Simulation summary

[r2SCAN] ScGaMoO6 (P42nm) (remark: signs depend on the cell's orientation): piezoelectric matrix element d15 (strain-charge form) = 16.8 pC/N, piezoelectric matrix element d31 (strain-charge form) = 2.3 pC/N, piezoelectric matrix element d33 (strain-charge form) = -0.3 pC/N
[r²SCAN+rVV10 and r²SCAN] Sr4GeP4 (P-43n) (remark: signs depend on the cell's orientation): piezoelectric matrix element d14 (strain-charge form) = 2.2 pC/N
[r²SCAN+rVV10 and r²SCAN] CsTmSiS4 (P212121) (remark: signs depend on the cell's orientation): piezoelectric matrix element d14 (strain-charge form) = 0.6 pC/N, piezoelectric matrix element d25 (strain-charge form) = 3.5 pC/N, piezoelectric matrix element d36 (strain-charge form) = -2.0 pC/N